Computed values

According to LAK, CrB-type ZrPt (r2SCAN structure, axes a < c < b) (remark: the lattice has imaginary phonons at 295 K in one or more functionals) has a v_F (Fermi-surface average) of 5.81 ×10⁵ m/s. At the r2SCAN level, Sr5Sn3 (space group #140) (r2SCAN structure) (remark: the structure isn't fully relaxed; its Fermi surface is small, so slight doping could change this greatly) shows a v_F (Fermi-surface average) of 2.36 ×10⁵ m/s. According to PBEsol, C14 HfOs2 (r2SCAN structure) has a v_F (Fermi-surface average) of 2.74 ×10⁵ m/s. At the PBEsol level, Y2Al3Si2 (space group #12) (r2SCAN structure, axes b < c < a) shows a v_F (Fermi-surface average) of 6.88 ×10⁵ m/s. According to r2SCAN+SOC, SrCd2Ga2 (space group #139) (r2SCAN structure) has a v_F (Fermi-surface average) of 9.64 ×10⁵ m/s. According to LAK, rhombohedral Cu9S5 (r2SCAN structure) has a v_F (Fermi-surface average) of 2.89 ×10⁵ m/s. According to r2SCAN, half-Heusler MgCuSn (r2SCAN structure) has a v_F (Fermi-surface average) of 11.1 ×10⁵ m/s. At the LAK level, RuSb (space group #62) (r2SCAN structure, axes b < a < c) shows a v_F (Fermi-surface average) of 3.77 ×10⁵ m/s. At the LAK level, Heusler Pd2ZrAl (space group #225) (r2SCAN structure) (remark: the lattice has imaginary phonons at 295 K in one or more functionals) shows a v_F (Fermi-surface average) of 4.61 ×10⁵ m/s. At the r2SCAN+SOC level, Sr5Al9 (space group #166) (r2SCAN structure) shows a v_F (Fermi-surface average) of 5.22 ×10⁵ m/s. According to HSE06, TaNiGe (space group #62) (r2SCAN structure, axes b < a < c) has a v_F (Fermi-surface average) of 4.47 ×10⁵ m/s. At the r2SCAN level, cubic perovskite BaNbO3 (space group Pm-3m) (r2SCAN structure) shows a v_F (Fermi-surface average) of 6.81 ×10⁵ m/s.